Calculated properties

Mg diffusion along the Σ17 (410)[001] symmetric tilt grain boundary in fcc Cu
functional: RPBE
remark: the same calculation in r2SCAN missed its lab check
segregation energy relative to the most stable site in bulk Cu (negative = favourable): -0.85 eV